crystal & symmetry & system & theory & remark & isotropic ¹⁷⁷Hf hyperfine coupling a [MHz] & axial ¹⁷⁷Hf hyperfine coupling b (A∥ = a + 2b) [MHz] \\
\hline
HfO$_{2}$ & No. 29 & $\mathrm{Y_{Hf}}$-$\mathrm{F_{O}}$ pair, charge -1, spin 1/2, on the O site with 3 Hf at a mean 2.10 Å, about C1 symmetry, nucleus: Hf with 7 O at 2.06 to 2.25 Å, 3.15 Å from the atom with the most spin & r2SCAN on HSE06 geometries & hardly checked against measurements for such a metal; this charge is never the stable one; the electron may be partly the host's own; the orbital term is left out, and may be large; the isotropic part lacks core polarization & -7.01 & 7.40 \\